First-principles data

[DFT-PBEsol] Al3 Ga1 In2 N6 (Cm), neutral Al-site vacancy (site 1 of 3), 36-site supercell: mean outward NN displacement Δr around the defect = 0.255 Å, largest atomic shift in the host crystal = 0.272 Å
[rVV10] TaWSSe3 (P3m1), neutral O interstitial, 24-atom cell, from the pure elements: defect formation energy = -1.37 eV
[HSE06@PBE] Cd1 Hg1 S3 Zn1 (Cm), (0 1 0) face, 6.1 Å thick layer: EA = 4.07 eV
[HSE06@PBE] F3 Lu1 (P-3m1), (11-20) face, 3.9 Å thick layer: EA = 1.81 eV